Computed values

We ran optB88-vdW//rev-vdW-DF2 on the Ir(C$_2$H$_4$)$_2$(acac) adsorbate on Ir(111) in the presence of 5.0 pre-adsorbed C$_2$H$_5$ per nm² (1.61 nm² cell, acac: acetylacetonate) (remark: the same calculation in rev-vdW-DF2 missed its lab check on clean surfaces; it may split as it lands; it binds differently on the clean surface) and found that its change in adsorption energy from the clean surface (positive if weaker) is 1.44 eV.
We ran optB88-vdW//rev-vdW-DF2 on atomic O adsorbed on Mo(321) precovered with 3.0 (CH3)3CN per nm² (1.67 nm² cell) (remark: the same calculation in rev-vdW-DF2 missed its lab check on clean surfaces; the layer has a lower arrangement that the search missed; the search may have missed a lower arrangement of the layer; the clean surface's cell may differ in width) and found that its change in adsorption energy from the clean surface (positive if weaker) is 0.01 eV.
We ran r²SCAN+rVV10//rev-vdW-DF2 on H atom adsorbed on Ru(10-15) at a CO precoverage of 5.9 nm⁻² (lateral cell area: 1.69 nm²) (remark: the same calculation in rev-vdW-DF2 missed its lab check on clean surfaces; the clean surface's cell may differ in width) and found that its change in adsorption energy from the clean surface (positive if weaker) is 0.03 eV.